According to LMBJ, AuAlS2 (P3m1) (keeping the AgAlS2 lattice) has a theoretical band gap of 1.83 eV. According to DFT (r2SCAN), Be2Cd2ZnHgS6 (Cm) has a volume of 20.6 Å³ per atom. According to DFT (LDA), CoAu5 (Cmmm) (remark: not the ground state) has a density of states within about 0.2 eV of the Fermi level of 1.197 states/eV per atom, a spin polarisation near the Fermi level of -74.15 % and a largest spin moment on one atom of 1.682 μB. At the DFT (LDA) level, Sr2ZnCd3Sn2Si2 (C2) (keeping the Sr2ZnCd3Ge2Si2 lattice) shows a density of states within about 0.2 eV of the Fermi level of 0.234 states/eV per atom. According to DFT (r2SCAN), Y3NiLi2Al3 (P-62m) has an energy of formation of -0.35 eV per atom. According to DFT (LDA), YTaAs (I4/mmm) has a density of states within about 0.2 eV of the Fermi level of 0.657 states/eV per atom. At the SCAN level, TiO3 (P6322) (keeping the IrO3 lattice) (remark: doubtful: the run may have ended in a false, metastable or unconverged electronic or spin state) shows a density of states within about 0.2 eV of the Fermi level of 1.585 states/eV per atom and a largest spin moment on one atom of 0.000 μB. According to DFT (PBEsol), Ta2VN3 (P-62c) has an elastic constant C33 of 682.7 GPa, an elastic constant C44 of 189.4 GPa, a Poisson's ratio (Hill average) of 0.256, a longitudinal speed of sound in a polycrystal of 6.835 km/s, a transverse speed of sound in a polycrystal of 3.914 km/s and an elastic Debye temperature of 590.7 K. According to hybrid DFT (HSE06), CdPtSn (F-43m) has a density of states within about 0.2 eV of the Fermi level of 0.341 states/eV per atom and a mean Fermi velocity of 12.50 10⁵ m/s. According to DFT (LDA), Ca2Pd3Ag (R-3m) has an energy of formation of -0.64 eV per atom. At the r2SCAN+SOC level, CsZnTlF4 (I4mm) (uniaxial strain ∥ [001]: +1%) shows a theoretical smallest direct gap of 4.572 eV. According to vdW-DF2, MgLa2TiO6 (C2/m) (remark: doubtful: it includes the strain energy of another functional's geometry) has an energy of formation of -3.62 eV per atom. According to hybrid DFT (HSE06), MnTe (manganese telluride) (Cmc21) ((100) biaxial strain, ε = +1.2%) has a theoretical band gap of 2.84 eV. In experiments on unstrained MnTe (NiAs type, P63/mmc), the optical gap is 1.3 eV (approximate value). At the BLYP level, Ca2PtSn (P4/mmm) (remark: doubtful) shows a density of states within about 0.2 eV of the Fermi level of 0.331 states/eV per atom and a mean Fermi velocity of 8.479 10⁵ m/s. At the CAM-B3LYP level, MgHg2Se2Te (Imm2) shows a theoretical smallest direct gap of 3.122 eV. According to DFT (r2SCAN), CoRu3Sn8 (P422) has a density of 9.444 g/cm³, a mean distance to the nearest neighbour of 2.762 Å, a lattice constant a of 6.384 Å, a lattice constant c of 5.660 Å and a mean distance from the Ru site to its 10 nearest neighbours of 2.791 Å. According to PBEsol+DMFT, ScCo4Zn (F-43m) (uniaxial strain ∥ [111]: +4.5%, transverse dimensions constant) has a largest lasting moment of a d shell in the paramagnet of 0.651 μB, a largest instantaneous moment of a d shell of 1.540 μB and a mass enhancement of the quasiparticles of 2.112. According to PET-OMat-S (machine-learned potential), In3GaAlN5 (R3m) (+3% biaxial strain in the (10-10) plane) (remark: without LO-TO splitting) has a top optical phonon of 690 cm⁻¹. According to DFT (PBEsol), Li2SiSSe2 (Cmc21) has a theoretical smallest direct gap of 2.410 eV. According to DFT (PBEsol), V3B2 (P4/mbm) has a resistivity from phonons at 300 K (in the basal plane) of 11.30 μΩ cm, a resistivity from phonons at 300 K (along c) of 6.587 μΩ cm, an electron-phonon coupling constant λ of 0.169 and an electrons' mean free path at 300 K of 15.75 nm. Experimentally, it has a resistivity of 19 μΩ cm. At the MACE-MPA-0 (machine-learned potential) level, Zr4RhIn (P4/mmm) shows a bulk modulus of 125 GPa. According to PET-MAD-S 1.6+D3(BJ) (machine-learned potential), Ba4AsSe2I (P2/m) (remark: without LO-TO splitting) has a top optical phonon of 143 cm⁻¹. At the rSCAN level, In2NAs (P3m1) ((10-10)-plane biaxial strain: +3%, cell clamped out of plane) shows a density of states within about 0.2 eV of the Fermi level of 0.182 states/eV per atom and a mean Fermi velocity of 3.707 10⁵ m/s. At the DFT (r2SCAN) level, Ge5C (Imm2) shows an energy of formation of 0.31 eV per atom.